According to transition-state theory on HSE06-D3(BJ)//r2SCAN+rVV10, H2 adsorbed on hydroxylated monoclinic ZrO2(-111), with 4.5 bridging OH per nm², carrying the product of O-H* + Ru(PhEt)(Et-chd) → O-Ru(PhEt)(Et-chd·H)* (1.33 nm² supercell) (remark: not checked against measurements) has an Arrhenius desorption activation energy of the intact molecule at 250 °C of 0.14 eV, a log10 of the first-order rate constant for molecular desorption in s⁻¹ at 150 °C of 12.2, a log10 of the first-order rate constant for molecular desorption in s⁻¹ at 250 °C of 12.6, a log10 of the first-order rate constant for molecular desorption in s⁻¹ at 350 °C of 12.8 and a log10 of the first-order rate constant for molecular desorption in s⁻¹ at 450 °C of 12.9. At the transition-state theory on optB88-vdW//r2SCAN+rVV10 level, H2O adsorbed on a full inhibitor layer of octylphosphonic acid (bound by OctPO3H2 + OH* → PC8H18O3* + H2O; 4.1 per nm²) on amorphous SiO2 with 4.1 OH per nm² (1.45 nm² cell) (remark: r2SCAN+rVV10 missed its lab check on layers' densities and losses; one patch of a glass that a learned potential made; the reference surface relaxed to a lower form; the slab has a lower form) shows an Arrhenius desorption activation energy of the intact molecule at 250 °C of 0.82 eV, a log10 of the first-order rate constant for molecular desorption in s⁻¹ at 150 °C of 7.7, a log10 of the first-order rate constant for molecular desorption in s⁻¹ at 250 °C of 9.6, a log10 of the first-order rate constant for molecular desorption in s⁻¹ at 350 °C of 10.9 and a log10 of the first-order rate constant for molecular desorption in s⁻¹ at 450 °C of 11.8. According to transition-state theory on optB88-vdW//r2SCAN+rVV10, tris(acetylacetonato)ruthenium adsorbed on a full inhibitor layer of aniline (bound by aniline → C6H6N* + ½ H2; 1.9 per nm²) on bare Ru(0001) (1.57 nm² cell) (remark: not checked against measurements; it binds more strongly between the inhibitors; rates may be too high at low temperature; with estimated vibrations) has an Arrhenius desorption activation energy of the intact molecule at 250 °C of 1.15 eV, a log10 of the first-order rate constant for molecular desorption in s⁻¹ at 150 °C of 5.8, a log10 of the first-order rate constant for molecular desorption in s⁻¹ at 250 °C of 8.5 and a log10 of the first-order rate constant for molecular desorption in s⁻¹ at 350 °C of 10.3. According to transition-state theory on rev-vdW-DF2//r2SCAN+rVV10, MoO2Cl2 adsorbed on a full inhibitor layer of pyridine (bound by pyridine → C5H4N* + ½ H2; 4.6 per nm²) on bare Mo(110) (1.54 nm² cell) (remark: not checked against measurements; it binds more strongly between the inhibitors; the adsorbed precursor is ionized, so this holds only at about one per cell; with estimated vibrations) has an Arrhenius desorption activation energy of the intact molecule at 400 °C of 0.89 eV, a log10 of the first-order rate constant for molecular desorption in s⁻¹ at 250 °C of 7.8, a log10 of the first-order rate constant for molecular desorption in s⁻¹ at 400 °C of 9.8 and a log10 of the first-order rate constant for molecular desorption in s⁻¹ at 550 °C of 11.0. At the transition-state theory on r2SCAN+rVV10 level, Mo(CO)6 adsorbed on a full inhibitor layer of 3-hexyne (bound by hexyne → C6H9* + ½ H2; 2.8 per nm²) on clean TiN(100) surface (1.78 nm² supercell) (remark: not checked against measurements; its electronic state is in doubt; with estimated vibrations) shows an Arrhenius desorption activation energy of the intact molecule at 250 °C of 0.43 eV, a log10(A_des / s⁻¹) for molecular desorption at 250 °C of 16.4, a log10 of the first-order rate constant for molecular desorption in s⁻¹ at 150 °C of 11.3, a log10 of the first-order rate constant for molecular desorption in s⁻¹ at 250 °C of 12.3 and a log10 of the first-order rate constant for molecular desorption in s⁻¹ at 350 °C of 12.9. According to transition-state theory on rev-vdW-DF2//r2SCAN+rVV10, methoxo(methyl)bis(methylcyclopentadienyl)hafnium adsorbed on OH/H-terminated Si(100)-(2×1) (one of each per dimer, all OH on the same side of the dimer row) (1.18 nm² supercell) (remark: not checked against measurements) has an Arrhenius desorption activation energy of the intact molecule at 250 °C of 0.86 eV, a log10 of the first-order rate constant for molecular desorption in s⁻¹ at 150 °C of 9.9 and a log10 of the first-order rate constant for molecular desorption in s⁻¹ at 250 °C of 11.9. According to transition-state theory on rev-vdW-DF2//r2SCAN+rVV10, bis(ethylcyclopentadienyl)ruthenium adsorbed on a full inhibitor layer of (dimethylamino)trimethylsilane (bound by SiMe3(NMe2) + H* → SiC3H9* + C2H7N; 2.7 per nm²) on amorphous MoO3 with 4.1 OH per nm² (a model of molybdenum's native oxide) (1.46 nm² cell) (remark: not checked against measurements; one patch of a glass that a learned potential made; with estimated vibrations) has an Arrhenius desorption activation energy of the intact molecule at 250 °C of 0.58 eV, a log10 of the first-order rate constant for molecular desorption in s⁻¹ at 150 °C of 11.3 and a log10 of the first-order rate constant for molecular desorption in s⁻¹ at 250 °C of 12.6. According to transition-state theory on r2SCAN+rVV10, triisobutylaluminium adsorbed on a full inhibitor layer of aniline (bound by aniline → C6H6N* + ½ H2; 2.7 per nm²) on clean (110) surface of tungsten (1.48 nm² supercell) (remark: not checked against measurements; with estimated vibrations) has an Arrhenius desorption activation energy of the intact molecule at 250 °C of 1.55 eV, a log10(A_des / s⁻¹) for molecular desorption at 250 °C of 20.7, a log10 of the first-order rate constant for molecular desorption in s⁻¹ at 150 °C of 2.2, a log10 of the first-order rate constant for molecular desorption in s⁻¹ at 250 °C of 5.8 and a log10 of the first-order rate constant for molecular desorption in s⁻¹ at 350 °C of 8.2. At the transition-state theory on r2SCAN+rVV10 level, MoO2Cl2 adsorbed on a full inhibitor layer of (dimethylamino)trimethylsilane (bound by SiMe3(NMe2) + H* → SiC3H9* + C2H7N; 3.1 per nm²), less one molecule per cell, on hydroxylated m-HfO₂(1̄11) (2.3 terminal OH/nm², 2.3 bridging OH/nm²) (1.31 nm² supercell) (remark: not checked against measurements; the reference layer relaxed to a lower form; with estimated vibrations) shows an Arrhenius desorption activation energy of the intact molecule at 400 °C of 1.93 eV, a log10(A_des / s⁻¹) for molecular desorption at 400 °C of 17.1, a log10 of the first-order rate constant for molecular desorption in s⁻¹ at 250 °C of -1.6, a log10 of the first-order rate constant for molecular desorption in s⁻¹ at 400 °C of 2.6 and a log10 of the first-order rate constant for molecular desorption in s⁻¹ at 550 °C of 5.2. At the transition-state theory on optB88-vdW//r2SCAN+rVV10 level, dicarbonyl(cyclopentadienyl)cobalt adsorbed on a full inhibitor layer of acetylacetone (enol) (bound by Hacac → C5H7O2* + ½ H2; 2.7 per nm²), less one molecule per cell, on clean (111) surface of copper (1.48 nm² supercell) (remark: not checked against measurements; the inhibitors move aside, over an unknown barrier; with estimated vibrations) shows an Arrhenius desorption activation energy of the intact molecule at 250 °C of 1.01 eV, a log10 of the first-order rate constant for molecular desorption in s⁻¹ at 150 °C of 5.6, a log10 of the first-order rate constant for molecular desorption in s⁻¹ at 250 °C of 7.9 and a log10 of the first-order rate constant for molecular desorption in s⁻¹ at 350 °C of 9.5. According to transition-state theory on optB88-vdW//r2SCAN+rVV10, MoCl5 adsorbed on a full inhibitor layer of bis(dimethylamino)dimethylsilane (bound by SiMe2(NMe2)2 → SiC4H12N* + C2H6N*; 1.3 per nm²), less one molecule per cell, on clean C54-TiSi₂(001) surface (1.57 nm² supercell) (remark: not checked against measurements; its electronic state is in doubt; the slab has a lower form; with estimated vibrations) has an Arrhenius desorption activation energy of the intact molecule at 400 °C of 7.31 eV, a log10 of the first-order rate constant for molecular desorption in s⁻¹ at 250 °C of -51.1, a log10 of the first-order rate constant for molecular desorption in s⁻¹ at 400 °C of -35.4 and a log10 of the first-order rate constant for molecular desorption in s⁻¹ at 550 °C of -25.4. According to transition-state theory on optB88-vdW//r2SCAN+rVV10, bis(ethylcyclopentadienyl)ruthenium adsorbed on β-Si₃N₄(0001) with Cl and NH coverages of 6.0 and 6.0 nm⁻² (1.50 nm² supercell) (remark: not checked against measurements) has an Arrhenius desorption activation energy of the intact molecule at 250 °C of 0.67 eV, a log10 of the first-order rate constant for molecular desorption in s⁻¹ at 150 °C of 9.2, a log10 of the first-order rate constant for molecular desorption in s⁻¹ at 250 °C of 10.7, a log10 of the first-order rate constant for molecular desorption in s⁻¹ at 350 °C of 11.7 and a log10 of the first-order rate constant for molecular desorption in s⁻¹ at 450 °C of 12.4. According to transition-state theory on optB88-vdW//r2SCAN+rVV10, MoF6 adsorbed on bare NiSi(010), in the setting Pnma, whose b is the shortest axis (1.13 nm² cell) (remark: not checked against measurements; a lower, reacted state exists; the adsorbed molecule has a nearly broken bond; the slab has a lower form) has an Arrhenius desorption activation energy of the intact molecule at 250 °C of 2.67 eV, a log10 of the first-order rate constant for molecular desorption in s⁻¹ at 150 °C of -16.0, a log10 of the first-order rate constant for molecular desorption in s⁻¹ at 250 °C of -9.9, a log10 of the first-order rate constant for molecular desorption in s⁻¹ at 350 °C of -5.8 and a log10 of the first-order rate constant for molecular desorption in s⁻¹ at 450 °C of -2.9. At the transition-state theory on ωB97M-V//r2SCAN+rVV10 level, tricarbonyl(trimethylenemethane)ruthenium adsorbed on hydroxylated hexagonal La2O3(0001), with 10.0 OH per nm² (1.20 nm² cell) (remark: not checked against measurements; includes a rearrangement of the surface; the slab has a lower form; the surface has many forms, and lower ones may exist) shows an Arrhenius desorption activation energy of the intact molecule at 250 °C of 0.64 eV, a log10 of the first-order rate constant for molecular desorption in s⁻¹ at 150 °C of 9.5, a log10 of the first-order rate constant for molecular desorption in s⁻¹ at 250 °C of 10.9, a log10 of the first-order rate constant for molecular desorption in s⁻¹ at 350 °C of 11.9 and a log10 of the first-order rate constant for molecular desorption in s⁻¹ at 450 °C of 12.6. At the transition-state theory on r2SCAN+rVV10 level, bis(ethylbenzene)molybdenum adsorbed on native oxide of tungsten, modeled as amorphous WO₃ with 4.1 OH per nm² (1.46 nm² supercell) (remark: not checked against measurements; an electron probably moves on adsorption; one patch of a glass that a learned potential made; the adsorbed molecule is an ion) shows an Arrhenius desorption activation energy of the intact molecule at 250 °C of 1.60 eV, a log10(A_des / s⁻¹) for molecular desorption at 250 °C of 18.3, a log10 of the first-order rate constant for molecular desorption in s⁻¹ at 150 °C of -0.8, a log10 of the first-order rate constant for molecular desorption in s⁻¹ at 250 °C of 2.9, a log10 of the first-order rate constant for molecular desorption in s⁻¹ at 350 °C of 5.3 and a log10 of the first-order rate constant for molecular desorption in s⁻¹ at 450 °C of 7.1. According to transition-state theory on rev-vdW-DF2//r2SCAN+rVV10, MoCl5 adsorbed on a full inhibitor layer of bis(dimethylamino)dimethylsilane (bound by SiMe2(NMe2)2 → SiC4H12N* + C2H6N*; 1.3 per nm²) on bare cubic TaN(100), distorted (1.54 nm² cell) (remark: not checked against measurements; its electronic state is in doubt; the ideal slab's distortion is peculiar to this cell; with estimated vibrations) has an Arrhenius desorption activation energy of the intact molecule at 400 °C of 5.16 eV, a log10 of the first-order rate constant for molecular desorption in s⁻¹ at 250 °C of -30.1, a log10 of the first-order rate constant for molecular desorption in s⁻¹ at 400 °C of -19.0 and a log10 of the first-order rate constant for molecular desorption in s⁻¹ at 550 °C of -12.0. At the transition-state theory on rev-vdW-DF2//r2SCAN+rVV10 level, tricarbonyl(trimethylenemethane)ruthenium adsorbed on a full inhibitor layer of (dimethylamino)trimethylsilane (bound by SiMe3(NMe2) + H* → SiC3H9* + C2H7N; 2.8 per nm²), less one molecule per cell, on OH-terminated wz-CoO(0001), 5.7 bridge-bonded OH per nm², a model for cobalt's native oxide (1.40 nm² supercell) (remark: not checked against measurements; this method nearly closes the oxide's gap; with estimated vibrations) shows an Arrhenius desorption activation energy of the intact molecule at 250 °C of 0.52 eV, a log10 of the first-order rate constant for molecular desorption in s⁻¹ at 150 °C of 11.3 and a log10 of the first-order rate constant for molecular desorption in s⁻¹ at 250 °C of 12.5. At the transition-state theory on rev-vdW-DF2//r2SCAN+rVV10 level, tricarbonyl(1,3-cyclohexadiene)ruthenium adsorbed on clean (0001) surface of cobalt (0.84 nm² supercell) (remark: this method missed its lab check on desorption) shows an Arrhenius desorption activation energy of the intact molecule at 250 °C of 2.58 eV, a log10 of the first-order rate constant for molecular desorption in s⁻¹ at 150 °C of -10.4, a log10 of the first-order rate constant for molecular desorption in s⁻¹ at 250 °C of -4.5, a log10 of the first-order rate constant for molecular desorption in s⁻¹ at 350 °C of -0.5 and a log10 of the first-order rate constant for molecular desorption in s⁻¹ at 450 °C of 2.4. According to transition-state theory on rev-vdW-DF2//r2SCAN+rVV10, (cyclopentadienyl)tris(dimethylamido)hafnium adsorbed on hydroxylated rutile SnO2(110), with 4.7 terminal OH and 4.7 bridging OH per nm² (1.29 nm² cell) (remark: not checked against measurements; an electron probably moves on adsorption; sensitive to the slab's thickness) has an Arrhenius desorption activation energy of the intact molecule at 250 °C of 0.73 eV, a log10 of the first-order rate constant for molecular desorption in s⁻¹ at 150 °C of 10.3, a log10 of the first-order rate constant for molecular desorption in s⁻¹ at 250 °C of 12.0 and a log10 of the first-order rate constant for molecular desorption in s⁻¹ at 350 °C of 13.1. At the transition-state theory on r2SCAN+rVV10 level, tetrakis(dimethylamido)hafnium adsorbed on a full inhibitor layer of butylphosphonic acid (bound by BuPO3H2 → PC4H10O3* + ½ H2; 4.8 per nm²), less one molecule per cell, on clean (111) surface of platinum (1.67 nm² supercell) (remark: not checked against measurements; the reference layer relaxed to a lower form; with estimated vibrations) shows an Arrhenius desorption activation energy of the intact molecule at 250 °C of 1.37 eV, a log10(A_des / s⁻¹) for molecular desorption at 250 °C of 23.0, a log10 of the first-order rate constant for molecular desorption in s⁻¹ at 150 °C of 6.7, a log10 of the first-order rate constant for molecular desorption in s⁻¹ at 250 °C of 9.8 and a log10 of the first-order rate constant for molecular desorption in s⁻¹ at 350 °C of 11.9. At the transition-state theory on optB88-vdW//r2SCAN+rVV10 level, MoO2Cl2 adsorbed on a full inhibitor layer of (dimethylamino)trimethylsilane (bound by SiMe3(NMe2) → SiC5H14N* + ½ H2; 2.0 per nm²) on bare W₂N(001) isostructural with tetragonal β-Mo₂N (1.46 nm² supercell) (remark: not checked against measurements; its electronic state is in doubt; the slab has a lower form; with estimated vibrations) shows an Arrhenius desorption activation energy of the intact molecule at 400 °C of 5.41 eV, a log10 of the first-order rate constant for molecular desorption in s⁻¹ at 250 °C of -32.7, a log10 of the first-order rate constant for molecular desorption in s⁻¹ at 400 °C of -21.1 and a log10 of the first-order rate constant for molecular desorption in s⁻¹ at 550 °C of -13.7. According to transition-state theory on HSE06-D3(BJ)//r2SCAN+rVV10, tricarbonyl(trimethylenemethane)ruthenium adsorbed on unpassivated a-Al₂O₃ slab without adsorbates (1.11 nm² supercell) (remark: not checked against measurements; one patch of a glass that a learned potential made; the adsorbed molecule has a nearly broken bond) has an Arrhenius desorption activation energy of the intact molecule at 250 °C of 1.34 eV, a log10 of the first-order rate constant for molecular desorption in s⁻¹ at 150 °C of 2.2, a log10 of the first-order rate constant for molecular desorption in s⁻¹ at 250 °C of 5.2, a log10 of the first-order rate constant for molecular desorption in s⁻¹ at 350 °C of 7.3 and a log10 of the first-order rate constant for molecular desorption in s⁻¹ at 450 °C of 8.8. According to transition-state theory on r2SCAN+rVV10, H2 adsorbed on AlN(0001), with NH2 on three in four of the top Al atoms and NH3 on the rest, carrying the product of N-H* + MoO2(acac)2 → N-MoO(OH)(acac)2* (1.00 nm² supercell) (remark: not checked against measurements; the polar slab has an unscreened field; the precursor's own reaction is doubtful; the reference surface relaxed to a lower form) has an Arrhenius desorption activation energy of the intact molecule at 250 °C of 0.04 eV, a log10(A_des / s⁻¹) for molecular desorption at 250 °C of 13.3, a log10 of the first-order rate constant for molecular desorption in s⁻¹ at 150 °C of 12.8, a log10 of the first-order rate constant for molecular desorption in s⁻¹ at 250 °C of 12.9, a log10 of the first-order rate constant for molecular desorption in s⁻¹ at 350 °C of 13.0 and a log10 of the first-order rate constant for molecular desorption in s⁻¹ at 450 °C of 13.0. At the transition-state theory on r2SCAN+rVV10 level, Mo(C6H6)2 adsorbed on amorphous TiO2 with 4.1 OH per nm² (1.46 nm² cell) (remark: not checked against measurements; a structure isn't fully relaxed; an electron probably moves on adsorption; one patch of a glass that a learned potential made; the adsorbed molecule is an ion) shows an Arrhenius desorption activation energy of the intact molecule at 250 °C of 1.17 eV, a log10(A_des / s⁻¹) for molecular desorption at 250 °C of 16.5, a log10 of the first-order rate constant for molecular desorption in s⁻¹ at 150 °C of 2.6, a log10 of the first-order rate constant for molecular desorption in s⁻¹ at 250 °C of 5.3, a log10 of the first-order rate constant for molecular desorption in s⁻¹ at 350 °C of 7.1 and a log10 of the first-order rate constant for molecular desorption in s⁻¹ at 450 °C of 8.3. According to transition-state theory on r2SCAN+rVV10, tricarbonyl(trimethylenemethane)ruthenium adsorbed on a full inhibitor layer of aniline (bound by aniline → aniline*; 1.3 per nm²) on clean (111) surface of iridium (1.59 nm² supercell) (remark: not checked against measurements; with estimated vibrations) has an Arrhenius desorption activation energy of the intact molecule at 250 °C of 1.05 eV, a log10(A_des / s⁻¹) for molecular desorption at 250 °C of 18.9, a log10 of the first-order rate constant for molecular desorption in s⁻¹ at 150 °C of 6.3, a log10 of the first-order rate constant for molecular desorption in s⁻¹ at 250 °C of 8.7 and a log10 of the first-order rate constant for molecular desorption in s⁻¹ at 350 °C of 10.3.